{"compound": "Se for Si in plane 5 (site 3, with 1 Ge and 3 Si as neighbours) at a contact of amorphous Ti0.50(Si,Ge)0.50 on Si0.5Ge0.5, wide sample 3", "method": "r2SCAN meta-GGA", "extra volume due to the impurity atom [Å³]": 7.62, "energy left over after taking out the dopant atom [eV]": 0.00036, "unrecovered volume change after removing the dopant (magnitude) [Å³]": 0.24}
{"compound": "sample 3 of Si₀.₅Ge₀.₅ contacted by amorphous Ti₀.₃₃(Si,Ge)0.67 with the Si atom at site 1 of plane 3 (adjacent to 1 Ge and 3 Si) replaced by P", "method": "r2SCAN meta-GGA", "extra volume due to the impurity atom [Å³]": -3.08, "energy left over after taking out the dopant atom [eV]": 0.00088, "unrecovered volume change after removing the dopant (magnitude) [Å³]": 0.13}